Calculated properties

1. CdBr2, two-dimensional (2D) nanosheet, constrained to the HgBr2 lattice: DFT-PBEsol VBM depth below vacuum 7.2 eV
2. SnCdGe2O4 [I4mm, tetragonal]: r2SCAN+rVV10 (remark: doubtful: it includes the strain energy of another functional's geometry) ΔH_f -1.2 eV per atom
3. orthorhombic Sn2Ni3, +2% equibiaxial strain in (001): PET-MAD-S 1.6 (machine-learned potential) energy relative to the unstrained structure 8.428 meV atom⁻¹, mean in-plane stress σ_∥ (positive = tensile) 4.348 GPa
4. Sn6CuAu5 [P-3m1, trigonal], +0.8% equibiaxial strain in (0001): DFT-PBEsol density of states N(E) averaged over approximately E_F ± 0.4 eV 0.338 states/eV per atom, energy relative to the unstrained structure 1.478 meV atom⁻¹, mean in-plane stress σ_∥ (positive = tensile) 1.303 GPa
5. Hf2SSe3, two-dimensional (2D) nanosheet: DFT-r2SCAN VBM depth below vacuum 6.1 eV
6. BiSbTe3 [R3m, rhombohedral], -2.25% equibiaxial strain in (0001): PBE+D3(BJ) computed smallest valence-to-conduction band gap at the same k-point 0.202 eV
7. RuNiAl2 [P21]: SevenNet-l3i5 (machine-learned potential) bulk modulus K 161 GPa
8. SnGe2Te3 [P1, triclinic], ordering with P1 symmetry, 50% of pairs unlike: DFT-PBEsol energy relative to the Cm ordering -2.639 meV atom⁻¹